DFT results

Formula & Symmetry & System & Functional & Remark & Static permittivity & lab value \\
\hline
antifluorite lithia & - & shear strain of +2.25% between the [001] and [110] directions & PBEsol & - & 7 & unstrained Li2O (Fm-3m): static permittivity = 8.1 (single crystal, 298 K) \\
KTlSeS & Ima2 & +0.75% uniaxial strain along [010] & PBEsol & doubtful & 13 & - \\
Ga2LuAlS6 & R3 & - & PBEsol & - & 24 & - \\
Ca1 Cd2 Mg1 Se4 & P2/m, No. 10 & - & PBEsol & doubtful & 27 & - \\
hexagonal zinc(II) sulfide & - & shear strain of +2.25% between the [0001] and [11̄00] directions & PBEsol & - & 9 & unstrained ZnS (sphalerite, F-43m): static permittivity = 8.3 (mineral) \\
O6 Sb1 Te1 Tl1 & P312, No. 149 & - & PBEsol & - & 11 & - \\
strontium zirconium oxide & R3̄, No. 148 & - & r2SCAN+D3(BJ) & - & 13 & SrZrO3 (Pnma): static permittivity = 30 (ceramic, at 11 GHz) \\
Ga1 In1 Te4 Zn1 & I4̄, No. 82 & - & PBEsol & doubtful & 14 & - \\